Calculated properties

| crystal | space group | system | theory | result |
|---|---|---|---|---|
| hexagonal Hf3Zr3AgSb2 | P-62m | - | mBEEF | ΔE_f -0.48 eV per atom |
| tetragonal Ga5Al2Sb7 | I-4m2 | +1.2% uniaxial strain along [001] | hybrid DFT (HSE06) | computed lowest direct bandgap 1.060 eV; strain energy 0.908 meV per atom; tension-positive uniaxial stress 0.802 GPa |